| Formula | Symmetry | System | Functional | Remark | Result |
|---|---|---|---|---|---|
| DyZnAsO | #166 | - | r2SCANh | 4f levels left out | computed lowest direct bandgap 1.55 eV; computed SOC-corrected band gap 1.35 eV |
| Na12Nb4O15(O2) | #1 | (11-1) face | r2SCAN | - | surface formation energy 0.52 J m⁻² |
| Cu5Ga3Te6I2 | I-43m | - | r2SCAN+rVV10 | - | bulk modulus B0 54 GPa |
| AgTa3O8 | #72 | - | r2SCAN | - | mean atomic volume 11.1 Å³/atom |
| VZn | P4/nmm | - | r2SCAN | - | mass density 6.89 g/cm^3; energy relative to competing phases 122 meV/atom; cohesive energy 3.04 eV atom⁻¹; N(EF) 0.62 per eV per atom |
| Ti2Ta2O9 | Cmmm | - | r2SCAN+U | - | mass density 6.04 g/cm^3; energy relative to competing phases 16 meV/atom |
| ScZr3Ru4Te4 | #215 | - | r2SCAN | - | net magnetization 0.00 μB per atom |
| orthorhombic lanthanum indate | - | - | r2SCAN | without LO-TO splitting | maximum zone-center phonon frequency (no LO-TO splitting) 611 1/cm |
| Cs2PdAu2 | #64 | - | r2SCAN+rVV10 | - | G-modulus 17 GPa; tensile modulus 44 GPa |
| Ca2Sc8Pt9 | I4/mmm | - | r2SCAN | - | mean atomic volume 19.1 Å³/atom |
| Ba6OSe2F6 | #162 | - | r2SCAN | - | bulk modulus B0 47 GPa |
| Co3Ge | P-6m2 | - | PBEsol | - | G-modulus 90 GPa; tensile modulus 233 GPa |
| SrSc8As4Se6 | #10 | - | r2SCAN | - | G-modulus 44 GPa; tensile modulus 107 GPa |
| β-tellurium trioxide (01-15) | - | - | r2SCAN | - | surface formation energy 1.55 J m⁻² |
| tungsten triboride | #194 | - | r2SCAN | - | mass density 9.81 g/cm^3; energy relative to competing phases 7 meV/atom; cohesive energy 6.94 eV atom⁻¹; N(EF) 0.08 per eV per atom |
| Pd9Au2Hg2InSb2 | #38 | - | r2SCAN | - | formation energy per atom -0.32 eV atom⁻¹ |
| VRu3 | P63/mmc | (10-10) surface | r2SCAN | - | work function φ 4.64 eV |
| Sn2GeO6 | #60 | - | r2SCAN | - | G-modulus 103 GPa; tensile modulus 268 GPa |
| PaTi30C31 | #148 | - | r2SCAN | - | mean atomic volume 10.4 Å³/atom |
| Zr4Ni7Si8 | #111 | - | PBEsol | - | mean atomic volume 13.8 Å³/atom |
| Bi2Hf24Zr11Ge11O96 | Imm2 | - | r2SCAN | - | mass density 8.41 g/cm^3; energy relative to competing phases 27 meV/atom; cohesive energy 6.92 eV atom⁻¹ |
| Fe3Pt4Al | #123 | - | r2SCAN | - | computed band gap 0.00 eV |
| K40Cu7AsO16Se8 | #42 | - | HSEsol | - | net magnetization 0.00 μB per atom |
| Ta4Pd | I4/mmm | - | r2SCAN | - | net magnetization 0.00 μB per atom |